According to PBE, tetragonal YbRh$_{2}$Si$_{2}$ (ytterbium rhodium silicide) (I4/mmm) has an enthalpy of formation of -1.03 eV atom⁻¹.
According to r²SCAN, LaCd2SbO6 (P42/n) has an enthalpy of formation of -2.08 eV atom⁻¹.
At the r²SCAN+rVV10 level, orthorhombic K$_{3}$HgZn$_{2}$Sb$_{3}$ (Cmcm) shows an enthalpy of formation of -0.48 eV atom⁻¹.
According to r²SCAN, cubic ScTc (Pm$\bar{3}$m) has an enthalpy of formation of -0.02 eV atom⁻¹.
According to r²SCAN+rVV10, cubic PdGa$_{2}$Cl$_{6}$ (Fm$\bar{3}$m) has an enthalpy of formation of -0.71 eV atom⁻¹.
According to r²SCAN+D4, tetragonal MoOF$_{4}$ (molybdenum oxytetrafluoride) (I4) has an enthalpy of formation of -2.63 eV atom⁻¹. Experimentally, MoOF4 (P21/c) has a formation enthalpy of -1380 kJ/mol, or -2.384 eV/atom.
According to r²SCAN+rVV10, monoclinic Ba$_{2}$NbN$_{3}$ (C2/c) has an enthalpy of formation of -1.31 eV atom⁻¹.
According to r²SCAN+rVV10, tetragonal NbMo$_{2}$Be (P4$_{2}$/mmc) has an enthalpy of formation of 0.06 eV atom⁻¹.